| Compound | Case | Theory | Remark | Result |
|---|---|---|---|---|
| β-Si$_{3}$N$_{4}$ | Hf–Mg complex (Hf$_{Si}$–Mg$_{Si}$), Q = -1, S = 1/2, point group ~Cs | PBEsol on HSE06 geometries | - | net spin on all the Hf atoms 0.00 electrons; net spin on all the Mg atoms 0.00 electrons; net spin on all the N atoms 0.98 electrons; net spin on all the Si atoms 0.02 electrons |
| vacant O site near the amorphous SiO$_{2}$/monolayer MoS$_{2}$ interface | 8.0 Å into the amorphous SiO2 from interface 1, total charge 0, reaction: Si-Si + a free H atom → Si• + H-Si, or a bridge of H | r2SCAN+rVV10 | one path at one site in one model; may include a change elsewhere in the stack; the start is hardly a minimum; not checked against measurements | forward barrier 0.01 eV; reaction energy (final less initial state) -1.61 eV |